Simulation summary

Rb2KYF6 (#14), neutral Y vacancy, supercell of 40 atoms | hybrid DFT (HSE06) | calculated widest gap near the Fermi level: 3.968 eV | calculated gap between filled and empty levels: 0.605 eV | net spin moment of the cell: 3 μB | largest spin moment on one atom: 0.527 μB
Cu2ZnSiS2Te2 (C2) | hybrid DFT (HSE06) | calculated widest gap near the Fermi level: 1.817 eV | calculated gap between filled and empty levels: 1.817 eV
monoclinic Ag2CO3 | HISS | calculated widest gap near the Fermi level: 2.891 eV | calculated gap between filled and empty levels: 2.891 eV; vs measured: band gap = 2.5 eV (monoclinic)
SrTeO4 (I41/a), neutral Sr vacancy, 24-atom cell | DFT (r2SCAN) | calculated widest gap near the Fermi level: 1.377 eV | calculated gap between filled and empty levels: 0.000 eV